Crystal, Case, Functional, Remark, Forward activation barrier from the adsorbed reactant [eV]
reaction Ru(cymene)(chd)* → Ru(cyclo[C(C(CH3)2)CHCHC(CH3)CHCH])(chd)* + H* on Ru(0001) precovered with 3.8 NH per nm², "1.59 nm² cell, chd: 1,3-cyclohexadiene, cymene: p-cymene", RPBE//rev-vdW-DF2, "the barrier may be too high, as the path starts above the reactants' lowest state; the reactant is unbound in this method, so this means little", 2.07
the reaction Si2H6* → SiH3SiH2* + H* on Mo(110) precovered with 4.5 N(CH3)2 per nm², 1.12 nm² cell, rev-vdW-DF2, this method missed its lab check on clean surfaces' barriers; it may split as it lands; the saddle is mainly another motion than the bond's breaking, 0.91